HSE06 gives NiAl₁₇Fe₆Zr₁₂ [#5] (remark: not the ground state) a N(E) within ~0.4 eV of EF of 0.487 states/eV per atom, a spin polarization near EF of 18.58 % and a maximum local spin moment of 3.051 μ_B. HSE12s gives Zn substituting for Sn in Sc5Ga2Sn [Fmmm] (1 in 4) a N(E) within ~0.4 eV of EF of 0.712 states/eV per atom. optB88-vdW gives a neutral Pt-site vacancy (next to 8 Pt and 4 W) in AgPt₆W [#123] (32-atom supercell) a N(E) within ~0.4 eV of EF of 0.720 states/eV per atom. HSE06 predicts that a neutral Cu-site vacancy (site 1 of 2) in Cu₄Pt₃ [#146] (28-atom supercell) has a N(E) within ~0.4 eV of EF of 0.468 states/eV per atom. r²SCAN predicts that Ta₅Zr₃C₈ [#8] has a N(E) within ~0.4 eV of EF of 0.262 states/eV per atom. HSE03 predicts that LaN2 [I4/mmm] has a N(E) within ~0.4 eV of EF of 0.495 states/eV per atom. rev-vdW-DF2 gives a Sb dopant on a W site in MoW₂NbS₈ [#44] (1-in-4 replacement) a N(E) within ~0.4 eV of EF of 0.384 states/eV per atom. r²SCAN+rVV10 gives Ni₃Sb₂As₂ [#14] a N(E) within ~0.4 eV of EF of 0.474 states/eV per atom.